DFT results

Within r2SCAN+rVV10, glassy silicon barium oxynitride (Si₀.₉₅Ba₀.₀₅O₁.₄₄₂N₀.₃₃₈) (remark: a learned potential made the glass) is found to have a mean Born charge (Ba) of 2.61 e, a mean Born charge (N) of -1.98 e, a mean Born charge (O) of -1.70 e and a mean Born charge (Si) of 3.14 e.
Within r2SCAN with HSE06's shift, amorphous Si92Ca8 oxynitride with 64% N (remark: a learned potential made the glass) is found to have a calculated Tauc gap of 4.620 eV and a refractive index at 633 nm of 1.844.